Calculated properties

orthorhombic Mg$_{3}$Ag$_{8}$Ga$_{5}$ in Cmmm was studied in r2SCAN, where its magnetic moment equals 0.00 μB per atom.

Within r2SCAN+U, tetragonal K$_{2}$VBr$_{4}$F$_{2}$ in I4/mmm is found to have a magnetic moment of 0.00 μB per atom.

tetragonal ordered Ba$_{0.2}$Sr$_{0.8}$O in I4/m was studied in HSEsol, where its magnetic moment equals 0.00 μB per atom.

Within PBE, La2S in P-3m1 is found to have a magnetic moment of 0.00 μB per atom.

Within r2SCAN, Ce3ZrO8 in P4/mmm is found to have a magnetic moment of 0.00 μB per atom.

Within r2SCAN, LaAgNb2O7 in I-4m2 is found to have a magnetic moment of 0.00 μB per atom.

Within PBE, orthorhombic Na$_{5}$Co$_{2}$H$_{13}$ in Amm2 is found to have a magnetic moment of 0.00 μB per atom.

Within r2SCAN+rVV10, MnS2 in Fd-3m (remark: the magnetic order is undecided) is found to have a magnetic moment of 1.00 μB per atom.

orthorhombic NO$_{2}$Cl in Cmc2$_{1}$ was studied in r2SCAN+D4, where its magnetic moment equals 0.00 μB per atom.

Within HSE06, monoclinic Cd$_{2}$InTaO$_{6}$ in P2$_{1}$/c is found to have a magnetic moment of 0.00 μB per atom.

Within r2SCAN, orthorhombic Tl$_{2}$LuF$_{5}$ in Cmcm is found to have a magnetic moment of 0.00 μB per atom.

Within r2SCAN, TaNbMoB6 in P-6m2 is found to have a magnetic moment of 0.00 μB per atom.

Within r2SCAN+rVV10, cubic GeTe in Fm-3m is found to have a magnetic moment of 0.00 μB per atom.

Within r2SCAN+U+rVV10, NaMnTiI6 in P312 (remark: the magnetic order is undecided) is found to have a magnetic moment of 0.67 μB per atom.

Li4SiO4 in R3m was studied in HSE06, where its magnetic moment equals 0.00 μB per atom.

Within r2SCAN, cubic Tl$_{2}$AgPdF$_{6}$ in Fm-3m is found to have a magnetic moment of 0.10 μB per atom.

Within PBE, orthorhombic ordered NaCd$_{0.5}$Zn$_{0.5}$Sb in Pmc2$_{1}$ is found to have a magnetic moment of 0.00 μB per atom.

CrTiSiO5 in C2/c was studied in r2SCAN+U, where its magnetic moment equals 0.00 μB per atom.

rhombohedral CoPdF$_{6}$ in R-3 was studied in r2SCAN+U, where its magnetic moment equals 0.38 μB per atom.

Within r2SCAN, tetragonal Ca$_{3}$Mn$_{2}$P$_{2}$F$_{4}$ in I4/mmm is found to have a magnetic moment of 0.00 μB per atom.

Within r2SCAN, orthorhombic GeP$_{2}$ in Pbam is found to have a magnetic moment of 0.00 μB per atom.

Within PBE0, matlockite-type BaIF in P4/nmm is found to have a magnetic moment of 0.00 μB per atom.

Within r2SCAN+U, AlMoO(PO4)2 in P4/ncc is found to have a magnetic moment of 0.00 μB per atom.

tetragonal VOBrF in P4mm was studied in r2SCAN+U, where its magnetic moment equals 0.00 μB per atom.

Within HSE06, hexagonal PbThCl$_{3}$F$_{3}$ in P-6 is found to have a magnetic moment of 0.00 μB per atom.

Within HSE06, orthorhombic Cs$_{2}$Pt$_{3}$O$_{4}$ in Fmmm is found to have a magnetic moment of 0.00 μB per atom.

monoclinic V$_{2}$O$_{5}$ in C2 was studied in r2SCAN, where its magnetic moment equals 0.00 μB per atom.

Within r2SCAN+U, Cs3CoFeO5 in C2221 is found to have a magnetic moment of 0.00 μB per atom.

Co2S3 in R3 was studied in r2SCAN, where its magnetic moment equals 0.20 μB per atom.

Within PBE, hexagonal LaAuZn in P6$_{3}$/mmc is found to have a magnetic moment of 0.00 μB per atom.

Within r2SCAN, tetragonal BaLaH$_{5}$ in I4$_{1}$md is found to have a magnetic moment of 0.00 μB per atom.

orthorhombic K$_{2}$MnO$_{4}$ in Cmcm was studied in r2SCAN+U (remark: the magnetic order is undecided), where its magnetic moment equals 0.14 μB per atom.